Simulation summary

formula; case; functional; remark; impurity segregation energy at the most favourable site with respect to a substitutional lattice site in bulk Al3Sc (negative = exothermic) [eV]
Cu on the Sc site at the Σ11 (113)[1-10] symmetric tilt grain boundary in L1_2 Al3Sc; one solute atom per 1.11 nm²; RPBE; not checked against measurements; -0.92